Calculated properties

formula; symmetry; case; functional; result
Ba2IrNiZn6; R-3m; -1% strain applied along the [1-100] axis; r²SCAN; "lattice constant a 6.627 Å; lattice constant c 16.85 Å; density 7.090 g/cm³; mean distance to the nearest neighbour 2.565 Å; shortest distance from Ni to its first shell of neighbours 2.355 Å; longest distance from Ni to its first shell of neighbours 2.357 Å"
Au2Ag6Bi; Immm; -; r²SCAN; "lattice constant a 3.093 Å; lattice constant b 8.895 Å; lattice constant c 12.31 Å; density 12.26 g/cm³; mean distance to the nearest neighbour 2.854 Å; shortest distance from Au to its first shell of neighbours 2.914 Å"
La3YLu2O9; P3m1; +0.5% uniaxial strain along [0001]; HSE06; "lattice constant a 3.769 Å; lattice constant c 17.95 Å; density 7.515 g/cm³; mean distance to the nearest neighbour 2.322 Å; shortest distance from Lu to its first shell of neighbours 2.184 Å; longest distance from Lu to its first shell of neighbours 2.228 Å"
BaPtBiO6; P312; -; r²SCAN; "lattice constant a 5.459 Å; lattice constant c 5.752 Å; density 7.130 g/cm³; mean distance to the nearest neighbour 2.075 Å"